Simulation summary

Formula & Case & Theory & Remark & QTAIM charge of the attacked Zr center [e] & QTAIM charge of the leaving O atom [e] \\
\hline
Zr2Al2O7 (amorphous) & reaction Zr-O + H2 → Zr-H + H-O of one molecule with one Zr-O bond, at one 2 Å bond picked for a low product, with the attacked Zr bonded to 6 O, and the leaving O to 3 Zr at angles of 103° and 126° to the bond, before the molecule comes & r2SCAN+rVV10 & a learned potential made the glass & 2.61 & -1.29 \\